| compound | functional | remark | hole barrier from the lower sheet into the upper [eV] |
|---|---|---|---|
| 1L-SnS2/1L-In2Se3-tet | r2SCAN+rVV10 with HSE06 band edges | this method failed a lab check: barrier for holes | 1.859 |